First-principles data

Q: What does DFT-r2SCAN give for Sn<sub>3</sub>CdS<sub>4</sub> (space group Pm-3m) (-1.6% biaxial strain in the (001) plane)?
A: The D<sub>calc</sub> is 5.433 g/cm³, the mean NN distance is 2.815 Å, the min. Sn–1NN distance is 2.815 Å, the distance from tin to the furthest atom in its first coordination sphere is 2.877 Å and the strain along the (001) plane normal is 0.567 %.

Q: What does DFT-r2SCAN give for In5Al2N3Sb4 (space group R3m)?
A: The D<sub>calc</sub> is 5.628 g/cm³, the mean NN distance is 2.398 Å, the cell length a is 4.065 Å, the c-axis lattice parameter is 71.58 Å and the average distance from the Sb site to its 4 nearest neighbors is 2.676 Å.

Task: estimate the DFT-PBEsol result for FePt2Ga (space group P4/mmm).
Answer: D<sub>calc</sub> 15.32 g/cm³, mean NN distance 2.681 Å, cell length a 3.895 Å, c-axis lattice parameter 3.684 Å and average distance from the Pt site to its 12 nearest neighbors 2.705 Å

Task: estimate the DFT-r2SCAN result for Lu<sub>2</sub>TaN<sub>3</sub>O (space group Immm).
Answer: D<sub>calc</sub> 10.62 g/cm³, mean NN distance 2.035 Å, cell length a 3.853 Å, lattice constant b 3.965 Å, c-axis lattice parameter 12.05 Å and average Lu-site bond length (first coordination sphere) 2.122 Å

Task: estimate the DFT-r2SCAN result for Nb<sub>6</sub>Mg<sub>3</sub>Ag (space group Amm2).
Answer: D<sub>calc</sub> 6.478 g/cm³, mean NN distance 2.835 Å, cell length a 4.771 Å, lattice constant b 4.770 Å, c-axis lattice parameter 16.63 Å and average distance from the Mg site to its 14 nearest neighbors 3.162 Å

Q: What does DFT-r2SCAN give for W<sub>4</sub>IrPt<sub>3</sub> (space group Fmm2)?
A: The D<sub>calc</sub> is 20.67 g/cm³, the mean NN distance is 2.746 Å, the cell length a is 5.495 Å, the lattice constant b is 8.961 Å, the c-axis lattice parameter is 9.874 Å and the average distance from the Pt site to its 12 nearest neighbors is 2.781 Å.

Task: estimate the DFT-r2SCAN result for Co<sub>7</sub>Al (space group Fm-3m).
Answer: D<sub>calc</sub> 8.216 g/cm³, mean NN distance 2.504 Å, cell length a 7.083 Å and average distance from the Co site to its 12 nearest neighbors 2.504 Å

Q: What does DFT-PBEsol give for Fe<sub>4</sub>MnPd<sub>2</sub>Ni (space group P4/mmm)?
A: The D<sub>calc</sub> is 9.189 g/cm³, the mean NN distance is 2.532 Å, the cell length a is 5.120 Å, the c-axis lattice parameter is 3.791 Å and the average distance from the Mn site to its 12 nearest neighbors is 2.619 Å.

Q: What does DFT-r2SCAN give for AgCu8 (space group R-3)?
A: The D<sub>calc</sub> is 9.345 g/cm³, the mean NN distance is 2.534 Å, the cell length a is 4.483 Å, the c-axis lattice parameter is 18.88 Å and the min. NN distance for Ag is 2.588 Å.

Task: estimate the DFT-r2SCAN result for NiCu (space group Pm-3m).
Answer: D<sub>calc</sub> 9.298 g/cm³, mean NN distance 2.420 Å, cell length a 2.795 Å and average distance from the Ni site to its 8 nearest neighbors 2.420 Å

Task: estimate the DFT-r2SCAN result for BaCa<sub>2</sub>Ag<sub>3</sub>O<sub>6</sub> (space group C2/m).
Answer: D<sub>calc</sub> 6.043 g/cm³, mean NN distance 2.200 Å, cell length a 9.088 Å, lattice constant b 5.920 Å, c-axis lattice parameter 6.680 Å and lattice angle β of the conventional cell 103.0 °

Task: estimate the DFT-r2SCAN result for SrLaVO<sub>4</sub> (space group Fmm2).
Answer: D<sub>calc</sub> 6.026 g/cm³, mean NN distance 2.113 Å, cell length a 5.469 Å, lattice constant b 5.471 Å, c-axis lattice parameter 12.58 Å and min. NN distance for V 1.936 Å